Calculated properties

## trigonal Nb1 S5 Te3 W3 in P3m1, no. 156
PBEsol+DMFT results
largest lasting moment of a d shell in the paramagnet: 0.301 μB
largest instantaneous moment of a d shell: 1.727 μB